Calculated properties

compound, space group, case, method, remark, formation energy [eV/atom], experiment
ZrSnS2Te2, P-3m1, -, LDA, -, -0.83, -
TaGe, "F4̄3m, #216", -, PBEsol, -, 1.11, -
ordered Rb₀.₅NaLi₁.₅P, "R3̄m, #166", -, PBEsol+D3, -, -0.46, -
Ru₆Sn₅P, "Immm, #71", -, MS-PBEl, doubtful: it includes the strain energy of another functional's geometry, -0.07, -
ordered Sr₀.₅Ca₀.₅CoIn₄, "Pmm2, #25", -, PET-OMat-S (machine-learned potential), -, -0.21, -
LuScGa₂O₆, "P3̄, #147", -, PBEsol, -, -2.82, -
barium acetylide, "C2/c, #15", -, LDA, -, 0.22, BaC2 (I4/mmm): formation enthalpy -18 kcal/mol (298 K)
ordered In₀.₅Ga₀.₅Cl₃, "C2, #5", -, PBEsol, doubtful: it includes the strain energy of another functional's geometry, -1.21, -
SnPtS4, I41md, -, PBEsol, -, -0.16, -
ordered Ba₀.₅Ca₀.₅SnO₃, "P4/mmm, #123", -, PBEsol, -, -2.26, -
lithium selenogallate, "Pccm, #49", "Pccm ordered phase, 50% dissimilar pairs", PET-OMat-S (machine-learned potential), doubtful: it includes the strain energy of another functional's geometry, -0.81, -
CrInTe₄, "P2/m, #10", -, MACE-MPA-0 (machine-learned potential), -, -0.21, -